## ordered W$_{0.5}$Mo$_{0.5}$AsI (P$\bar{6}$m2)
DFT (r2SCAN) results
calculated energy gap: 0.00 eV

## ordered Zr$_{0.5}$Ti$_{0.5}$SSe (P3m1), under biaxial strain of -4.5% in the (0001) plane, other dimensions fixed
PBE+D3(BJ)-ATM results
calculated energy gap: 0.00 eV

## alpha-cristobalite SiO2 (P41212)
PBE0@PBE results
calculated energy gap: 8.09 eV
experiment: SiO2 (amorphous, fused silica): band gap = 9.0 eV (298 K)

## ordered Na$_{0.5}$Li$_{0.5}$NbO$_{3}$ (R3), under biaxial strain of +0.75% in the (11$\bar{2}$0) plane
HSE06@PBE results
calculated energy gap: 5.03 eV

## ordered Sc$_{0.8}$Al$_{0.2}$N (Immm), under biaxial strain of +4.5% in the (001) plane
HSE03 results
calculated energy gap: 1.01 eV

## InN (indium nitride), under biaxial strain of +1% in the (11$\bar{2}$0) plane
DFT (r2SCAN) results
calculated energy gap: 0.00 eV
experiment: unstrained InN (wurtzite, P63mc): band gap = 0.7 eV (298 K, approximate)

## ordered MgGe$_{0.5}$Sn$_{0.5}$N$_{2}$ (Pc), under biaxial strain of -1% in the (001) plane
PBE+D3(BJ) results
calculated energy gap: 1.78 eV

## Ga$_{4}$Sb$_{3}$Bi (P$\bar{4}$m2)
revPBE results
calculated energy gap: 0.00 eV

## InCuOTe (Pmm2), in the unit cell of ScCuOTe
DFT (PBEsol) results
calculated energy gap: 0.00 eV

## ordered AlP$_{0.2}$As$_{0.8}$ (I$\bar{4}$), under biaxial strain of -4.5% in the (001) plane, other dimensions fixed
HSE06@PBE results
calculated energy gap: 1.79 eV

## ordered Ge$_{0.5}$Si$_{0.5}$O$_{2}$ (Cmmm), uniaxial [100] strain of +2%
DFT (PBE) results
calculated energy gap: 2.98 eV

## ordered Si$_{0.5}$Ge$_{0.5}$ (P3m1)
GW (G₀W₀@PBE) results
calculated energy gap: 0.79 eV
experiment: Si0.5Ge0.5 (alloy, amorphous): optical gap = 1.45 eV (film, hydrogenated a-Si,Ge:H, about 50 at.% Ge, glow discharge, Tauc plot)